DFT results

the gas-phase dissociative electron attachment e⁻ + SiCl(OH) → Si(OH) + Cl⁻; ωB97M-V//ωB97X-D3(BJ) (remark: not checked against measurements); thermochemical threshold at 0 K: 1.16 eV
a-Al2O3 with Ru(0001) top and bottom electrodes, O atom (bonded to 3 Al at 1.76 to 1.89 Å; 3.7 Å into the amorphous Al2O3 from the electrode's outer plane) in a stack; LAK ΔSCF on r2SCAN geometries (remark: atoms' shifts narrowly missed their lab check; one small model of the interface; the stack has a lower, rebuilt form; the oxide's binding energies are probably too high); binding energy of the oxygen 1s core level from the Fermi energy, calibrated using one experimental line: 531.81 eV
(1 0 0) antiphase boundary with Ni excess and displacement vector 1/2[1 -1 1] in CsCl-structured NiAl; r2SCAN + Landauer transport (remark: this method missed its lab check on pure metals' clean boundaries); RA product: 0.358 fΩ m²; average reflection probability R: 26.0 %; area-normalized Landauer conductance: 0.7269 ×10¹⁵ S/m²
Ir(111), with a quarter layer of O in fcc hollows (2×2), Si atom (in Cl3Si; bonded to 3 Cl, and to O of the surface) of reacted SiCl4 (split into Cl3Si (on Ir and O) and Cl (on Ir)), coverage 0.98 per nm²; PBEsol ΔSCF on r2SCAN+rVV10 geometries (remark: its lab check passed, but had no case like this; other products may be lower); binding energy Eb of the silicon 2p3/2 level with respect to the Fermi energy after calibration to one experimental line: 101.98 eV
aqueous [Ag(NH3)(H2O)]⁺ ion, linear, singlet; ωB97M-V/SMD//B3LYP-D4 with 12 explicit outer waters; combined IAO charge of all outer-sphere H2O molecules: 0.18 e
V_O in low-density a-InGaZnO4 (4.75 g/cm³), 168-atom sample no. 8; HISS + transition-state theory with r2SCAN prefactors (remark: a learned potential made the glass; not checked against measurements; the highest saddle's energy is only estimated; corrected for the glass's own relaxation; a lower path may be missing); activation energy for defect diffusion (charge +2, 100–400 °C): 1.68 eV; log10 of the frequency factor D0 for diffusion in cm²/s, charge +2, 100–400 °C: -2.3
gas-phase bond fission of CoH(CO)2 yielding Co(CO)2 + H; r2SCAN-D4//ωB97X-D3(BJ) (remark: not checked against measurements; the double hybrid and the other functionals disagree); BDE at 0 K: 2.19 eV
Ru(0001) surface with a 1/4 ML p(2×2) oxygen adlayer in hcp hollow sites, surface Ru atom (bonded to O and 9 Ru, and to O of the adsorbate; 1.1 Å below the adsorbate-free surface's top heavy atom; one of 4 alike) beside reacted O3 (split into O (on Ru) and O2 (on Ru)), coverage 0.99 per nm²; RPBE ΔSCF on r2SCAN+rVV10 geometries (remark: other products may be lower); binding energy Eb of the ruthenium 3d5/2 level with respect to the Fermi energy after calibration to one experimental line: 280.27 eV; Ru 3d5/2 BE shift from the substrate signal: 0.28 eV